{"compound": "PdAl4Si", "space_group": "I41/amd", "system": "neutral Al vacancy, 48-atom cell, from the pure elements", "method": "r2SCAN", "ΔEf [eV]": 1.12}
{"compound": "CdSnSe2", "space_group": "P-1", "system": "neutral interstitial H atom (H_i), 24 atoms per supercell, pure elements as reference", "method": "PET-MAD-S 1.6+D3(BJ) (machine-learned potential)", "ΔEf [eV]": 1.25}